| crystal | symmetry | theory | remark | ΔHf [eV atom⁻¹] |
|---|---|---|---|---|
| ordered Mg0.6Cd0.4Se | I-4m2 | PBEsol+D3 | - | -0.95 |
| Hf1 Se6 Zr2 | P-31m | LDA | doubtful: it includes the strain energy of another functional's geometry | -1.33 |
| As4 Ba4 In1 Tl3 | Cm | MACE-MPA-0+D3(BJ) (machine-learned potential) | - | -0.69 |
| Bi2 Sc1 V2 Zr1 | I4mm | HSE06 | - | -0.27 |